DFT results

Q: What does HSE06 give for monoclinic ordered Hf3Co2Si0.5Ge2.5 in Cm, #8?
A: The formation energy per atom is -0.61 eV atom⁻¹.

Task: estimate the HSE06 result for tetragonal AlAu2Ti5(100) in I4/mmm, #139 (t_film = 4.0 Å).
Answer: calculated bandgap 0.00 eV

Task: estimate the PBEsol result for a Hg-on-Na substitution (HgNa) in rhombohedral NbNaO3 in R3c, #161 (site fraction 1/8).
Answer: net spin magnetisation per cell 1 μ_B and largest local spin magnetic moment μ_spin 0.250 μ_B

Task: estimate the HISS+SOC result for tetragonal PbCs2Cl2Br2 in I4/mmm, #139.
Answer: calculated bandgap 2.65 eV

Q: What does BEEF-vdW give for tetragonal InIrY2(110) in P4/mmm, #123 (t_film = 7.3 Å)?
A: The calculated bandgap is 0.00 eV.

Task: estimate the BEEF-vdW result for the (110) surface of Sc3RhNi2 in P4/mmm (8.9 Å film).
Answer: work function φ 3.84 eV

Task: estimate the PBEsol+DMFT result for an Au-on-Rh substitution (AuRh) in cubic Co3Rh in Pm-3m, #221 (site fraction 1/8).
Answer: maximum PM-phase persistent d-shell moment 0.788 μ_B and largest unscreened (instantaneous) d-shell local moment 1.647 μ_B

Task: estimate the PBEsol result for the (010) surface of PtAuGa2 in Pmc21 (12.7 Å film).
Answer: calculated bandgap 0.00 eV